Computed values

Compound	Symmetry	Functional	Result
V6CrGe	#143	r²SCAN	ΔHf -0.18 eV atom⁻¹
Ca2PbBiO6	#146	r²SCAN	reflectivity R(λ = 589 nm) 16.47 %; real part of the complex refractive index at 193 nm 1.923; extinction coefficient k at 193 nm 0.256